In the lab, Nb (Im-3m) shows a density of 8.57 g/cm³ (bc cubic, 293 K) and a cohesive energy of 7.47 eV per atom (0 K). At the r2SCAN meta-GGA level, body-centered cubic columbium shows a density of 8.57 g/cm3, a ΔE vs. competing phases of 0 meV atom⁻¹, an E_coh per atom of 6.43 eV atom⁻¹ and a density of states at the Fermi energy of 1.42 per eV per atom.

According to r²SCAN+rVV10, AsCd₃Cl₃ (space group P3̄m1) has a density of 4.64 g/cm3, a ΔE vs. competing phases of 12 meV atom⁻¹ and an E_coh per atom of 2.53 eV atom⁻¹.

According to r2SCAN meta-GGA, LaRhSi₃ (space group I4mm) has a density of 6.01 g/cm3, a ΔE vs. competing phases of -57 meV atom⁻¹, an E_coh per atom of 5.53 eV atom⁻¹ and a density of states at the Fermi energy of 0.35 per eV per atom.

Measurements on CsI3 (Pnma) find a density of 4.47 g/cm³ (orthorhombic, 298 K). At the r²SCAN+rVV10 level, caesium triiodide (space group Pnma) shows a density of 4.59 g/cm3 and an E_coh per atom of 2.24 eV atom⁻¹.

According to DFT (PBEsol), NaBe2As2 (space group I4/mmm) has a density of 3.73 g/cm3 and a density of states at the Fermi energy of 0.16 per eV per atom.

According to r²SCAN+rVV10, Al₂PdS₄ (space group I4/m) has a density of 3.39 g/cm3, a ΔE vs. competing phases of 62 meV atom⁻¹ and an E_coh per atom of 4.44 eV atom⁻¹.

At the r2SCAN meta-GGA level, BaS₉Zn₈ (space group P4̄m2) shows a density of 4.28 g/cm3, a ΔE vs. competing phases of 27 meV atom⁻¹ and an E_coh per atom of 3.35 eV atom⁻¹.

In experiments on ThOTe (P4/nmm), the density is 9.72 g/cm³ (PbFCl type, X-ray density, X-ray diffraction). According to r2SCAN meta-GGA, thorium oxide telluride (space group P4/nmm) has a density of 8.52 g/cm3, a ΔE vs. competing phases of -92 meV atom⁻¹ and an E_coh per atom of 6.58 eV atom⁻¹.

Experimentally, LiH (Fm-3m) has a density of 0.7754 g/cm³ (single crystal, 298 K, 92.5% 7Li) and a cohesive energy of 467.56 kJ/mol (298.15 K, atomisation enthalpy at 298 K). According to r²SCAN+rVV10, LiH (space group Fm-3m) has a density of 0.83 g/cm3, a ΔE vs. competing phases of -128 meV atom⁻¹ and an E_coh per atom of 2.46 eV atom⁻¹.

According to r2SCAN meta-GGA, Li₂PdPt (space group R3̄m) has a density of 9.60 g/cm3, a ΔE vs. competing phases of 5 meV atom⁻¹, an E_coh per atom of 3.76 eV atom⁻¹ and a density of states at the Fermi energy of 0.30 per eV per atom.

At the r²SCAN+rVV10 level, As₄Mn (space group P2₁/c) shows a density of 5.55 g/cm3, an E_coh per atom of 3.29 eV atom⁻¹ and a density of states at the Fermi energy of 0.284 per eV per atom.

At the r²SCAN+rVV10 level, MgPo₂SbY₂ (space group P3̄m1) shows a density of 6.85 g/cm3, a ΔE vs. competing phases of 27 meV atom⁻¹, an E_coh per atom of 4.17 eV atom⁻¹ and a density of states at the Fermi energy of 0.34 per eV per atom.

Experimentally, Ta3Be2 (P4/mbm) has a density of 13.27 g/cm³ (X-ray density). According to DFT (PBE), Ta3Be2 (space group P4/mbm) has a density of 13.11 g/cm3, a ΔE vs. competing phases of -4 meV atom⁻¹, an E_coh per atom of 6.55 eV atom⁻¹ and a density of states at the Fermi energy of 0.77 per eV per atom.

At the r2SCAN meta-GGA level, C₃Hf₂Nb₂ (space group R3̄m) shows a density of 10.41 g/cm3, an E_coh per atom of 7.78 eV atom⁻¹ and a density of states at the Fermi energy of 0.242 per eV per atom.

At the r2SCAN meta-GGA level, BeO₅Zn₄ (space group I4̄) shows a density of 5.50 g/cm3, a ΔE vs. competing phases of 33 meV atom⁻¹ and an E_coh per atom of 4.26 eV atom⁻¹.

According to r2SCAN meta-GGA, Au₂Ba₃O₆ (space group C2/m) has a density of 6.50 g/cm3, a ΔE vs. competing phases of 119 meV atom⁻¹ and an E_coh per atom of 4.44 eV atom⁻¹.

According to r²SCAN+D4, AgCl₂I (space group Ibam) has a density of 4.08 g/cm3.

At the r2SCAN meta-GGA level, Hg₇Zr (space group Fm3̄m) shows a density of 13.37 g/cm3, an E_coh per atom of 1.11 eV atom⁻¹ and a density of states at the Fermi energy of 0.45 per eV per atom.

According to DFT-LDA, GaTc₂Ti (space group Fm3̄m) has a density of 9.43 g/cm3 and a density of states at the Fermi energy of 1.05 per eV per atom.

According to r²SCAN+rVV10, Rb2LiLaI6 (space group I4/m) has a density of 4.23 g/cm3 and an E_coh per atom of 3.27 eV atom⁻¹.

According to r²SCAN+rVV10, BaAg2GeAs (space group I4mm) has a density of 7.29 g/cm3, a ΔE vs. competing phases of 53 meV atom⁻¹, an E_coh per atom of 3.65 eV atom⁻¹ and a density of states at the Fermi energy of 0.24 per eV per atom.

According to r2SCAN meta-GGA, Rb2(N3)Br (space group I4/mcm) has a density of 3.36 g/cm3, a ΔE vs. competing phases of 2 meV atom⁻¹ and an E_coh per atom of 3.65 eV atom⁻¹.

Experiment gives CuS (P63/mmc) a density of 4.6 g/cm³ (288 to 298 K) and a cohesive energy of 668 kJ/mol (heats of formation). According to r2SCAN meta-GGA, copper(II) sulphide (space group Cm) has a density of 4.73 g/cm3, an E_coh per atom of 3.70 eV atom⁻¹ and a density of states at the Fermi energy of 0.284 per eV per atom.

According to r2SCAN meta-GGA, CaFeGdH₆ (space group F4̄3m) has a density of 5.08 g/cm3, a ΔE vs. competing phases of 57 meV atom⁻¹, an E_coh per atom of 3.30 eV atom⁻¹ and a density of states at the Fermi energy of 0.29 per eV per atom.